Simulation summary

DFT-r2SCAN predicts that a V_N–OH complex near the Si3N4/Si(001) interface (0.1 Å into the Si from interface 1) (remark: one site in one model; shallow levels aren't counted; the passivant doesn't stay bonded at the defect) has a charge state of lowest formation energy over the whole Si band gap of 0.00 e.

DFT-r2SCAN predicts that Ge on Si's site near the interface of HfO2/SiO2 on Si(001) (2.5 Å into the amorphous SiO2 from interface 2, the first interface of SiO2 with HfO2, at a site bonded to 4 O) (remark: one site in one model; shallow levels aren't counted) has a charge state of lowest formation energy over the whole Si band gap of 0.00 e.

HISS predicts that H_i in the interfacial region of Al2O3 on Si(001) (6.3 Å into the amorphous Al2O3 from interface 1, the upper (001) face of Si against Al2O3, bonded to 1 O at charge +1, bonded to 2 Al at charge -1) (remark: one site in one model; shallow levels aren't counted; includes a wider rearrangement of the stack) has a charge state of lowest formation energy over the whole Si band gap of 1 e.

DFT-r2SCAN predicts that H_i in the interfacial region of SiO2 on Si(110) (5.2 Å into the amorphous SiO2 from interface 2, bonded to 1 O at charge +1, bonded to 1 Si at charge -1) (remark: one site in one model; shallow levels aren't counted) has a charge state of lowest formation energy over the whole Si band gap of 1 e.

TASK predicts that interstitial O near the interface of Hf0.5Zr0.5O2/SiO2 on Si(001) (0.1 Å into the Si from interface 4, the lower (001) face of Si against SiO2, bonded to 2 Si at charge 0, bonded to 2 Si at charge -2) (remark: one site in one model; shallow levels aren't counted; the defect moves or rebonds away from this site) has a charge state of lowest formation energy over the whole Si band gap of 0.00 e.

DFT-r2SCAN gives an O vacancy near the interface of ZrO2/SiO2 on Si(001) (0.1 Å into the amorphous ZrO2 from interface 3, the second interface of SiO2 with ZrO2, at a site bonded to 1 Si + 2 Zr) (remark: one site in one model; shallow levels aren't counted) a charge state of lowest formation energy over the whole Si band gap of 0.00 e.

TASK gives a Si vacancy with added 2 H near the interface of Si4O5N2 on Si(001) (1.0 Å into the Si from interface 1) (remark: one site in one model; shallow levels aren't counted; includes a wider rearrangement of the stack) a charge state of lowest formation energy over the whole Si band gap of 0.00 e.

HISS predicts that interstitial O near the interface of HfO2 on Si(001) (0.5 Å into the Si from interface 2, the lower (001) face of Si against HfO2, bonded to 2 Si at charge 0) (remark: one site in one model; shallow levels aren't counted) has a charge state of lowest formation energy over the whole Si band gap of 0.00 e.